Simulation summary

At the r2SCAN level, a neutral magnesium-on-zinc antisite in Mg2Cd2ZnTe5 (space group Cm, no. 8) (supercell of 40 atoms) shows an average outward displacement of the defect's nearest neighbors of 0.096 Å and a maximum atomic displacement in the host lattice of 0.107 Å. According to r2SCAN, a neutral silicon monovacancy in Ta2VC2Si (space group I4mm, no. 107) (supercell of 30 atoms) has an average outward displacement of the defect's nearest neighbors of -0.023 Å and a maximum atomic displacement in the host lattice of 0.087 Å. At the r2SCAN+D3(BJ) level, a neutral antimony monovacancy (site 3 of 4) in Bi2Sb4S2Te7 (space group P3m1, no. 156) (supercell of 45 atoms) shows an average outward displacement of the defect's nearest neighbors of 0.469 Å and a maximum atomic displacement in the host lattice of 0.486 Å. At the r2SCAN level, a neutral carbon monovacancy (site 5 of 5) in Si8C7Ge (space group Pmm2, no. 25) (supercell of 64 atoms) shows an average outward displacement of the defect's nearest neighbors of -0.069 Å and a maximum atomic displacement in the host lattice of 0.244 Å.